DFT results

Q: What does r2SCAN give for tetragonal ordered BeSe0.5S0.5 (space group #122)?
A: The average volume per atom is 16 Å³ per atom.

Task: estimate the r²SCAN+rVV10 result for triclinic NiZnY2Se5 (space group #1).
Answer: maximum on-site magnetic moment 1.31 Bohr magnetons, absolute spin polarisation at the Fermi level 36 % and energy advantage of parallel spin alignment over the best alternative arrangement -23 meV per magnetic atom

Task: estimate the r²SCAN+rVV10 result for trigonal Ni3NbSe5 (space group #156).
Answer: formation energy -0.5 eV atom⁻¹

Task: estimate the r2SCAN result for monoclinic ZrMnYCaO6 (space group #9).
Answer: formation energy -3.2 eV atom⁻¹

Task: estimate the r²SCAN+rVV10 fit to orders result for triclinic Fe2Bi4O9 (space group #1) (transition: Néel).
Answer: Weiss temperature θ from a fit to spin-configuration energies -1780 K

Q: What does r2SCAN give for monoclinic Ti5NiMg2N8 (space group #12)?
A: The maximum on-site magnetic moment is 1.50 Bohr magnetons, the magnetization is 0.00 T, the absolute spin polarisation at the Fermi level is 0.00 % and the energy advantage of parallel spin alignment over the best alternative arrangement is -4 meV per magnetic atom.

Task: estimate the r2SCAN result for monoclinic ZrCu3O5 (space group #4).
Answer: average volume per atom 11 Å³ per atom

Task: estimate the r2SCAN result for monoclinic Ir5BaB3 (space group #15).
Answer: formation energy -0.3 eV atom⁻¹

Task: estimate the r²SCAN+rVV10 result for rhombohedral TiAlS3 (space group #155).
Answer: calculated density 3.20 g/cm^3, energy relative to competing phases 104 meV per atom, cohesive energy 4.94 eV atom⁻¹ and N(E_F) 0.37 per eV per atom

Task: estimate the HSE06 result for orthorhombic Pd2CuRb2S4 (space group #69).
Answer: computed energy band gap 1.5 eV

Q: What does r2SCAN give for orthorhombic CdHg2F6 (space group #64)?
A: The formation energy is -1.9 eV atom⁻¹.

Q: What does r2SCAN give for Y2BeSi2 (space group Pmm2)?
A: The average volume per atom is 19 Å³ per atom.

Q: What does r²SCAN+U give for orthorhombic VNb2O5 (space group #29)?
A: The formation energy is -2.7 eV atom⁻¹.

Q: What does r2SCAN give for orthorhombic PbFe5Y12 (space group #71) (temperature: 300) (remark: without scattering by electrons or spins; metallic, and in good metals electrons carry most of the heat; the lattice part leaves out scattering by electrons, so may be too high)?
A: The lattice contribution to the thermal conductivity at 300 K, maximized over direction (Boltzmann equation, r2SCAN functional) is 2.36 W/mK, the mean κ_lat at 300 K with no phonon–isotope scattering (r2SCAN phonon BTE) is 2.18 W/mK, the a-axis lattice thermal conductivity at 300 K (r2SCAN, phonon BTE) is 2.36 W/mK, the b-axis κ_l at T = 300 K obtained by solving the BTE with the r²SCAN functional is 1.95 W/mK and the lattice thermal conductivity κ_L in the c direction at 300 K from the phonon BTE with the r2SCAN functional is 2.23 W/mK.

Task: estimate the r²SCAN+rVV10 result for RuSiO6 (space group P-3).
Answer: calculated density 3.08 g/cm^3, energy relative to competing phases 84 meV per atom and cohesive energy 5.12 eV atom⁻¹

Q: What does r2SCAN give for trigonal MoHf3Mg (space group #143)?
A: The average volume per atom is 21 Å³ per atom.